{"compound": "the transition state of the gas-phase oxidative addition RhCp + H2S → RhHCp(SH)", "system": "triplet path", "method": "ωB97X-D3(BJ)", "breaking sulfur–hydrogen bond distance [angstrom]": 1.72, "Mayer bond order for the S-H bond being cleaved": 0.42, "distance between the Rh and S atoms of the bond being made [angstrom]": 2.28, "Mayer bond order of the developing rhodium–sulfur bond": 0.82, "distance between the Rh and H atoms of the bond being made [angstrom]": 1.62, "Mayer bond order of the developing rhodium–hydrogen bond": 0.55}